{"formula": "MgCd₂Zn₂S₅", "sg": "R3m, no. 160", "xc": "PBE+D3(BJ)", "directionally averaged hole effective mass (harmonic mean) [m0]": 0.496}
{"formula": "RbPbI₂Br", "sg": "P4/mmm, no. 123", "xc": "DFT-PBEsol", "directionally averaged hole effective mass (harmonic mean) [m0]": 0.119, "Hill shear modulus [GPa]": 7.36, "Hill-averaged Young's modulus [GPa]": 19.52, "max. Γ phonon freq. (computed cell) [1/cm]": 92.60}
{"formula": "lead hafnate (PbHfO₃)", "sg": "Pbam, no. 55", "case": "under uniaxial strain of -1% in the [010] direction", "xc": "DFT-PBE", "remark": "doubtful", "directionally averaged hole effective mass (harmonic mean) [m0]": 0.810}
{"formula": "Al₅InGa₂P₂As₆", "sg": "Pm, no. 6", "xc": "DFT-PBEsol", "directionally averaged hole effective mass (harmonic mean) [m0]": 0.302}
{"formula": "RbBe₂BO₃F₂", "sg": "R32, no. 155", "case": "-3% axial strain along [0001] at fixed cross-section", "xc": "mBJ", "directionally averaged hole effective mass (harmonic mean) [m0]": 3.606}
{"formula": "Mg₄SnGeSi₂N₈", "sg": "P1, no. 1", "xc": "DFT-PBEsol", "directionally averaged hole effective mass (harmonic mean) [m0]": 1.690}
{"formula": "tetragonal strontium magnesium tungstate", "xc": "DFT-r2SCAN", "remark": "doubtful", "directionally averaged hole effective mass (harmonic mean) [m0]": 1.832}
{"formula": "LiNbO3-type nickel(II) titanate", "xc": "DFT-PBEsol", "remark": "doubtful", "directionally averaged hole effective mass (harmonic mean) [m0]": 3.790}
{"formula": "Sn2Ge2Se5S3", "case": "sheet, +2.4% biaxial strain in its plane", "xc": "DFT-PBEsol", "directionally averaged hole effective mass (harmonic mean) [m0]": 0.393, "E_strained − E_unstrained [meV per atom]": 11.93, "mean in-plane 2D stress (positive = tensile) [N/m]": 2.032}
{"formula": "CsRbSnF₆", "sg": "P3m1, no. 156", "case": "+2% equibiaxial strain in (10-10), other strain components zero", "xc": "GLLB-SC", "directionally averaged hole effective mass (harmonic mean) [m0]": 2.772}
{"formula": "Sn₃Ge₃N₈", "sg": "Pm, no. 6", "case": "under biaxial strain of -3% in the (001) plane", "xc": "DFT-PBEsol", "remark": "doubtful", "directionally averaged hole effective mass (harmonic mean) [m0]": 1.929}
{"formula": "Zn₄Sn₂SiGeO₁₂", "sg": "R3, no. 146", "case": "at p = 2.5 GPa", "xc": "DFT-PBE", "directionally averaged hole effective mass (harmonic mean) [m0]": 2.634}
{"formula": "HfSi₃O₈", "sg": "C2, no. 5", "xc": "DFT-PBEsol", "remark": "doubtful", "directionally averaged hole effective mass (harmonic mean) [m0]": 2.232}
{"formula": "SrGeMoO6", "sg": "P312", "xc": "DFT-PBE", "directionally averaged hole effective mass (harmonic mean) [m0]": 2.551}
{"formula": "Sc₄InN₅", "sg": "R-3m, no. 166", "xc": "BLYP", "directionally averaged hole effective mass (harmonic mean) [m0]": 0.417}
{"formula": "B₅P₃As₂", "sg": "R3m, no. 160", "case": "under biaxial strain of +2% in the (0001) plane", "xc": "GFN1-xTB (tight binding)", "directionally averaged hole effective mass (harmonic mean) [m0]": 0.234, "E_strained − E_unstrained [meV per atom]": 12.13, "mean in-plane stress σ_∥ (positive = tensile) [GPa]": 7.497}
{"formula": "tetragonal BTO", "sg": "P4mm, no. 99", "case": "under uniaxial strain of -4.5% in the [001] direction", "xc": "DFT (LDA)", "remark": "doubtful", "directionally averaged hole effective mass (harmonic mean) [m0]": 1.157}
{"formula": "Al₆WO₁₂", "sg": "R-3, no. 148", "xc": "MS2", "remark": "doubtful", "directionally averaged hole effective mass (harmonic mean) [m0]": 0.996}
{"formula": "AgAlPt₃O₈", "sg": "R3m, no. 160", "case": "under biaxial strain of -1% in the (0001) plane", "xc": "DFT-PBE", "remark": "doubtful", "directionally averaged hole effective mass (harmonic mean) [m0]": 7.725}
{"formula": "P-gold monobromide", "case": "under biaxial strain of +1.2% in the (001) plane", "xc": "r2SCAN+D3(BJ)", "directionally averaged hole effective mass (harmonic mean) [m0]": 0.680, "E_strained − E_unstrained [meV per atom]": 0.619, "mean in-plane stress σ_∥ (positive = tensile) [GPa]": 0.310}
{"formula": "NaLuS2", "sg": "R-3m", "case": "+1.2% shear strain between [1-100] and [11-20]", "xc": "DFT-r2SCAN", "directionally averaged hole effective mass (harmonic mean) [m0]": 0.613, "E_strained − E_unstrained [meV per atom]": 0.455, "shear stress component [GPa]": 0.562}
{"formula": "PbBi₂HfO₆", "sg": "R3, no. 146", "xc": "DFT (LDA)", "directionally averaged hole effective mass (harmonic mean) [m0]": 0.846}
{"formula": "SnGeSi₄O₁₂", "sg": "C2, no. 5", "case": "under biaxial strain of +2% in the (001) plane", "xc": "revPBE+D3", "remark": "doubtful", "directionally averaged hole effective mass (harmonic mean) [m0]": 3.247}
{"formula": "HfWO₅", "sg": "Pmn2₁, no. 31", "case": "+2% equibiaxial strain in (100), other strain components zero", "xc": "DFT-PBE", "directionally averaged hole effective mass (harmonic mean) [m0]": 1.558, "E_strained − E_unstrained [meV per atom]": 11.92, "mean in-plane stress σ_∥ (positive = tensile) [GPa]": 6.620}